{"compound": "AlN", "system": "Hg_Al center, charge 0, spin 1/2, about C3v symmetry, nucleus: N with 4 Al at 1.91 to 1.92 Å, 5.25 Å from the atom with the most spin", "method": "r²SCAN on HSE06 geometries", "¹⁴N nuclear quadrupole coupling constant [MHz]": 0.24, "net unpaired spin inside the atomic Voronoi polyhedron [electrons]": 0.031}